## Ru5Ni2 (#166), (11-20) surface plane, 5.3 Å thick layer
DFT (PBEsol) results
density of states within about 0.2 eV of the Fermi level: 1.435 states/eV per atom

## MoGeSi (#129), (100) surface plane, 8.5 Å thick layer
r2SCAN meta-GGA results
density of states within about 0.2 eV of the Fermi level: 0.463 states/eV per atom

## Mn4Al3, (001) thin film, film thickness ~10 Å, {100}-oriented with respect to the parent cubic axes, Ga in place of the outermost Al
DFT-LDA results
density of states within about 0.2 eV of the Fermi level: 1.198 states/eV per atom
largest spin moment on one atom: 0.000 μB

## Ba3CaMg (Cmcm)
DFT (PBEsol) results
density of states within about 0.2 eV of the Fermi level: 1.564 states/eV per atom

## Zr3ZnIn2 (P4/mmm), (110) surface, 8.7 Å film
HSE06 hybrid DFT results
density of states within about 0.2 eV of the Fermi level: 0.781 states/eV per atom

## TaAsTe (#71), (001) surface plane, 12.9 Å thick layer
r2SCAN meta-GGA results
remark: doubtful
density of states within about 0.2 eV of the Fermi level: 0.582 states/eV per atom

## Ta3Pd (#65), (100) surface plane, 3.4 Å thick layer
DFT (PBEsol) results
density of states within about 0.2 eV of the Fermi level: 1.371 states/eV per atom

## MoPtPdNi (#99), (110) surface plane, 5.7 Å thick layer
HSE06 hybrid DFT results
density of states within about 0.2 eV of the Fermi level: 0.550 states/eV per atom

## CoAu3Cu2Sn6 (#12), (100) surface plane, 19.4 Å thick layer
HISS results
density of states within about 0.2 eV of the Fermi level: 0.337 states/eV per atom

## FeAuSb4 (P2/m), (110) surface, 12.5 Å film
DFT (PBEsol) results
density of states within about 0.2 eV of the Fermi level: 0.396 states/eV per atom

## Hf2Ti2Se7Te (#6), two-dimensional (2D) nanosheet, 1L nanosheet
rVV10 results
density of states within about 0.2 eV of the Fermi level: 0.311 states/eV per atom

## La2Pd2Ge, (100) thin film, film thickness ~11 Å, plane indexed on the ordered lattice, Y replacing the outermost La atoms
rev-vdW-DF2 results
density of states within about 0.2 eV of the Fermi level: 0.582 states/eV per atom

## TiTaWAl, (110) thin film, about 12 Å thick, with copper in place of the outermost aluminum
DFT (PBEsol) results
density of states within about 0.2 eV of the Fermi level: 0.739 states/eV per atom

## CoNbGe2 (#129), (100) surface plane, 5.5 Å thick layer
r2SCAN meta-GGA results
density of states within about 0.2 eV of the Fermi level: 0.669 states/eV per atom

## Ni3CuAl2 (#65), (100) surface plane, 3.5 Å thick layer
DFT-LDA results
density of states within about 0.2 eV of the Fermi level: 0.740 states/eV per atom

## Sc4Ru3Ga (#166), (10-10) surface plane, 5.2 Å thick layer
WC results
density of states within about 0.2 eV of the Fermi level: 0.630 states/eV per atom